Compound & System & Theory & Remark & Change in ideal work of separation per segregant atom, Rice-Wang thermodynamic model, segregant on the TiN fracture surface (negative if embrittling) [eV] \\
\hline
Ti replacing Al at the coincidence heterointerface of RuAl(110) and the N-terminated (111) face of TiN & solute coverage 1 atom per 1.64 nm², 13:21 coincidence cell, 11.3° rotation, TiN strained 1.7% and -1.2% & PBEsol & the same calculation in r2SCAN missed its lab check; an idealized interface, with no sites tried inside the TiN & 0.10 \\